Calculations on a Zr atom (bonded to 4 N, and to O of the surface) of intact adsorbed Zr(NMe2)4 on (0001) face of SiC (4H polytype) bearing one OH per uppermost Si atom (adsorbed at a surface density of 1.02 × 10¹⁴ per cm²) with HSE06 ΔSCF on r2SCAN+rVV10 geometries (remark: its lab check passed, but had no case like this; an idealized termination; its calibration, in a metal, may not carry over; at best metastable, as a reacted form is lower; less sure for a transition metal in a compound) yield an EB(Zr 3d5/2) (adsorbate-free surface E_vac = 0, calibrated to one experimental line) of 185.35 eV.